{"formula": "VMn5Ga2", "sg": "I4/mmm", "xc": "r2SCAN", "4p orbital population per Ga atom (occupied states)": 2.8, "band center ε_4p − EF of occupied Ga states [eV]": -3.67}
{"formula": "tetragonal Ca2AuGa7", "sg": "P-4m2, tetragonal", "xc": "r2SCAN", "5d orbital population per Au atom (occupied states)": 9.6, "band center ε_5d − EF of occupied Au states [eV]": -5.18, "4s orbital population per Ga atom (occupied states)": 1.1, "band center ε_4s − EF of occupied Ga states [eV]": -6.85, "4p orbital population per Ga atom (occupied states)": 2.4, "band center ε_4p − EF of occupied Ga states [eV]": -3.57}
{"formula": "monoclinic ZnGa", "sg": "C2/m, monoclinic", "xc": "r2SCAN", "3d orbital population per Zn atom (occupied states)": 10, "band center ε_3d − EF of occupied Zn states [eV]": -7.87, "4s orbital population per Ga atom (occupied states)": 1.4, "band center ε_4s − EF of occupied Ga states [eV]": -6.22, "4p orbital population per Ga atom (occupied states)": 2.6, "band center ε_4p − EF of occupied Ga states [eV]": -4.07}
{"formula": "tetragonal tungsten bronze K2LaNb5O15", "sg": "P4/mbm, tetragonal", "xc": "r2SCAN", "3p orbital population per K atom (occupied states)": 6.0, "VBM-referenced center of mass of the occupied K 3p partial DOS [eV]": -11.56, "5d orbital population per La atom (occupied states)": 1.1, "VBM-referenced center of mass of the occupied La 5d partial DOS [eV]": -2.74, "4f orbital population per La atom (occupied states)": 0.2, "VBM-referenced center of mass of the occupied La 4f partial DOS [eV]": -1.55}
{"formula": "tetragonal La2CuZn3Al4", "sg": "P-4m2, tetragonal", "xc": "r2SCAN", "3d orbital population per Zn atom (occupied states)": 9.9, "band center ε_3d − EF of occupied Zn states [eV]": -7.52, "3p orbital population per Al atom (occupied states)": 2.7, "band center ε_3p − EF of occupied Al states [eV]": -2.64}
{"formula": "hexagonal Ta3MoS6", "sg": "P6322, hexagonal", "xc": "r2SCAN", "5d orbital population per Ta atom (occupied states)": 4.0, "4d orbital population per Mo atom (occupied states)": 5.3, "band center ε_4d − EF of occupied Mo states [eV]": -3.03, "3p orbital population per S atom (occupied states)": 4.4, "band center ε_3p − EF of occupied S states [eV]": -4.98}
{"formula": "Sr2LuPaO6", "sg": "P21/c", "xc": "r2SCAN", "5d orbital population per Lu atom (occupied states)": 1.2, "VBM-referenced center of mass of the occupied Lu 5d partial DOS [eV]": -2.38, "4f orbital population per Lu atom (occupied states)": 14, "VBM-referenced center of mass of the occupied Lu 4f partial DOS [eV]": -1.53, "6d orbital population per Pa atom (occupied states)": 1.7, "VBM-referenced center of mass of the occupied Pa 6d partial DOS [eV]": -2.85}
{"formula": "tetragonal VCuZn2", "sg": "P4/mmm, tetragonal", "xc": "r2SCAN", "3d orbital population per V atom (occupied states)": 4.2, "band center ε_3d − EF of occupied V states [eV]": -1.64, "3d orbital population per Cu atom (occupied states)": 9.8, "band center ε_3d − EF of occupied Cu states [eV]": -3.43, "3d orbital population per Zn atom (occupied states)": 10, "band center ε_3d − EF of occupied Zn states [eV]": -7.67}
{"formula": "ScHf4NbSi4", "sg": "P4/m", "xc": "r2SCAN", "3d orbital population per Sc atom (occupied states)": 1.9, "band center ε_3d − EF of occupied Sc states [eV]": -1.48, "5d orbital population per Hf atom (occupied states)": 3.2, "band center ε_5d − EF of occupied Hf states [eV]": -2.29, "4d orbital population per Nb atom (occupied states)": 4.3, "band center ε_4d − EF of occupied Nb states [eV]": -1.76}
{"formula": "tetragonal Ca2CoZnC", "sg": "P4/mmm, tetragonal", "xc": "r2SCAN", "3d orbital population per Co atom (occupied states)": 7.8, "band center ε_3d − EF of occupied Co states [eV]": -2.06, "3d orbital population per Zn atom (occupied states)": 10, "band center ε_3d − EF of occupied Zn states [eV]": -7.44, "2p orbital population per C atom (occupied states)": 3.8, "band center ε_2p − EF of occupied C states [eV]": -2.90}
{"formula": "monoclinic CrVS4", "sg": "C2, monoclinic", "xc": "r2SCAN+rVV10", "3d orbital population per Cr atom (occupied states)": 4.8, "VBM-referenced center of mass of the occupied Cr 3d partial DOS [eV]": -2.48, "3d orbital population per V atom (occupied states)": 3.7, "VBM-referenced center of mass of the occupied V 3d partial DOS [eV]": -3.18, "3p orbital population per S atom (occupied states)": 4.5, "VBM-referenced center of mass of the occupied S 3p partial DOS [eV]": -3.17}
{"formula": "orthorhombic Hf5ZrZn6", "sg": "Immm, orthorhombic", "xc": "r2SCAN", "5d orbital population per Hf atom (occupied states)": 3.6, "band center ε_5d − EF of occupied Hf states [eV]": -1.97, "4d orbital population per Zr atom (occupied states)": 3.5, "band center ε_4d − EF of occupied Zr states [eV]": -1.79, "3d orbital population per Zn atom (occupied states)": 9.9, "band center ε_3d − EF of occupied Zn states [eV]": -7.42}
{"formula": "triclinic C13H13Cl4N2OSb", "sg": "P-1, triclinic", "xc": "r2SCAN+rVV10", "2p orbital population per N atom (occupied states)": 3.6, "VBM-referenced center of mass of the occupied N 2p partial DOS [eV]": -5.10, "1s orbital population per H atom (occupied states)": 0.7, "VBM-referenced center of mass of the occupied H 1s partial DOS [eV]": -6.01, "5s orbital population per Sb atom (occupied states)": 1.9, "VBM-referenced center of mass of the occupied Sb 5s partial DOS [eV]": -6.89}
{"formula": "Ag4MnTe4", "sg": "I-42m", "xc": "r2SCAN+rVV10", "5p orbital population per Te atom (occupied states)": 4.7, "band center ε_5p − EF of occupied Te states [eV]": -2.55}
{"formula": "orthorhombic ZnSb", "sg": "Pbca", "xc": "r2SCAN+rVV10", "3d orbital population per Zn atom (occupied states)": 10, "VBM-referenced center of mass of the occupied Zn 3d partial DOS [eV]": -7.52, "5s orbital population per Sb atom (occupied states)": 1.8, "VBM-referenced center of mass of the occupied Sb 5s partial DOS [eV]": -9.51, "5p orbital population per Sb atom (occupied states)": 4.0, "VBM-referenced center of mass of the occupied Sb 5p partial DOS [eV]": -2.87}
{"formula": "monoclinic Rb2SrPuO4", "sg": "P2/m, monoclinic", "xc": "r2SCAN+U", "4p orbital population per Rb atom (occupied states)": 5.9, "VBM-referenced center of mass of the occupied Rb 4p partial DOS [eV]": -11.15, "6d orbital population per Pu atom (occupied states)": 1.5, "VBM-referenced center of mass of the occupied Pu 6d partial DOS [eV]": -2.79, "5f orbital population per Pu atom (occupied states)": 4.8, "VBM-referenced center of mass of the occupied Pu 5f partial DOS [eV]": -1.03}
{"formula": "triclinic C12H8ClN3OS", "sg": "P-1, triclinic", "xc": "r2SCAN+rVV10", "2p orbital population per C atom (occupied states)": 2.6, "VBM-referenced center of mass of the occupied C 2p partial DOS [eV]": -5.47, "1s orbital population per H atom (occupied states)": 0.6, "VBM-referenced center of mass of the occupied H 1s partial DOS [eV]": -6.81, "2p orbital population per O atom (occupied states)": 4.1, "VBM-referenced center of mass of the occupied O 2p partial DOS [eV]": -5.96}
{"formula": "monoclinic Tl3AcU2Te6", "sg": "C2/m, monoclinic", "xc": "r2SCAN+rVV10", "6s orbital population per Tl atom (occupied states)": 1.9, "VBM-referenced center of mass of the occupied Tl 6s partial DOS [eV]": -5.42, "6p orbital population per Tl atom (occupied states)": 1.0, "6d orbital population per Ac atom (occupied states)": 1.9, "5f orbital population per Ac atom (occupied states)": 0.4, "VBM-referenced center of mass of the occupied Ac 5f partial DOS [eV]": -3.55}
{"formula": "Sc4PtGa12", "sg": "Im-3m", "xc": "r2SCAN", "3d orbital population per Sc atom (occupied states)": 2.0, "band center ε_3d − EF of occupied Sc states [eV]": -2.26, "5d orbital population per Pt atom (occupied states)": 8.9, "band center ε_5d − EF of occupied Pt states [eV]": -4.47, "4s orbital population per Ga atom (occupied states)": 1.1, "band center ε_4s − EF of occupied Ga states [eV]": -6.74}
{"formula": "Cs3NiCl7", "sg": "P4/mbm", "xc": "r2SCAN+U+rVV10", "5p orbital population per Cs atom (occupied states)": 6.0, "VBM-referenced center of mass of the occupied Cs 5p partial DOS [eV]": -6.15, "3d orbital population per Ni atom (occupied states)": 8.3, "VBM-referenced center of mass of the occupied Ni 3d partial DOS [eV]": -3.80, "3p orbital population per Cl atom (occupied states)": 5.5, "VBM-referenced center of mass of the occupied Cl 3p partial DOS [eV]": -1.55}
{"formula": "monoclinic Mg4Ag2Ga5", "sg": "P2/m, monoclinic", "xc": "r2SCAN", "4d orbital population per Ag atom (occupied states)": 9.8, "band center ε_4d − EF of occupied Ag states [eV]": -5.65, "4s orbital population per Ga atom (occupied states)": 1.4, "band center ε_4s − EF of occupied Ga states [eV]": -6.06, "4p orbital population per Ga atom (occupied states)": 2.6, "band center ε_4p − EF of occupied Ga states [eV]": -3.35}
{"formula": "Sr3Ni3Ga4", "sg": "R3m", "xc": "r2SCAN", "3d orbital population per Ni atom (occupied states)": 8.9, "band center ε_3d − EF of occupied Ni states [eV]": -1.79, "4s orbital population per Ga atom (occupied states)": 1.4, "band center ε_4s − EF of occupied Ga states [eV]": -6.35, "4p orbital population per Ga atom (occupied states)": 2.7, "band center ε_4p − EF of occupied Ga states [eV]": -2.37}
{"formula": "tetragonal Ti2RhAu", "sg": "P4/mmm, tetragonal", "xc": "r2SCAN", "3d orbital population per Ti atom (occupied states)": 2.8, "band center ε_3d − EF of occupied Ti states [eV]": -2.00, "4d orbital population per Rh atom (occupied states)": 8.3, "band center ε_4d − EF of occupied Rh states [eV]": -3.32, "5d orbital population per Au atom (occupied states)": 9.6, "band center ε_5d − EF of occupied Au states [eV]": -5.35}
{"formula": "cubic Mg4Ir7Si6", "sg": "Im-3m, cubic", "xc": "r2SCAN", "5d orbital population per Ir atom (occupied states)": 8.2, "band center ε_5d − EF of occupied Ir states [eV]": -2.97, "3p orbital population per Si atom (occupied states)": 3.1, "band center ε_3p − EF of occupied Si states [eV]": -3.83}